{"compound": "Zn2Cd3TeSe4(152) slab", "space_group": "Imm2, no. 44", "system": "top layer Cd2Se, then CdZn2TeSe3, from the bulk band edges", "method": "HSE06", "EA [eV]": 4.3}
{"compound": "TaLaO4(110) slab", "space_group": "C2/c, no. 15", "system": "top layer LaO, then O, from the bulk band edges", "method": "HSE06", "EA [eV]": 0.1}
{"compound": "anorpiment (As2S3)", "space_group": "P-1", "system": "(011) surface, ending in S over S, As, As and S, from the bulk band edges", "method": "r²SCAN+rVV10", "EA [eV]": 4.1}
{"compound": "SrVO3", "space_group": "P21/m", "system": "(010) surface, ending in SrVO3 over SrVO3, from the bulk band edges", "method": "r²SCAN+U", "EA [eV]": 2.6}
{"compound": "C12H12BN8Tl", "space_group": "P-1", "system": "(100) surface, ending in Tl over H, from the bulk band edges", "method": "HSE06", "EA [eV]": 0.5}
{"compound": "fluorite CeO2(110) slab", "system": "top layer CeO2, then CeO2, from the bulk band edges", "observed": "CeO2 (Fm-3m): electron affinity 4 eV (from conduction band minimum versus vacuum)", "method": "r2SCAN", "EA [eV]": 3.2}
{"compound": "WN2(100) slab", "space_group": "Fd-3m, no. 227", "system": "top layer half a plane of N, then W, from the bulk band edges", "method": "HSE06", "EA [eV]": 5.1}
{"compound": "NbS3-I", "space_group": "P-1", "system": "(10-2) surface, ending in S over half a plane of S and S, from the bulk band edges", "method": "HSE06", "EA [eV]": 4.2}
{"compound": "Ho2CuS2O14Te2(010) slab", "space_group": "P-1, no. 2", "system": "top layer O, then O and Te, from the bulk band edges", "method": "HSE06", "remark": "4f levels left out", "EA [eV]": 4.0}
{"compound": "C8H8CoN4O2S2(001) slab", "space_group": "P21/c, no. 14", "system": "top layer HO, then H, from the bulk band edges", "method": "HSE06", "EA [eV]": 3.8}
{"compound": "Y2Ba2O5(001) slab", "space_group": "C2/m, no. 12", "system": "top layer half a plane of O, then Ba, from the bulk band edges", "method": "r2SCAN", "EA [eV]": -0.5}
{"compound": "Sc3GaO6", "space_group": "R-3", "system": "(10-11) surface, ending in half a plane of Sc over O and O, from the bulk band edges", "method": "HSE06", "EA [eV]": 0.5}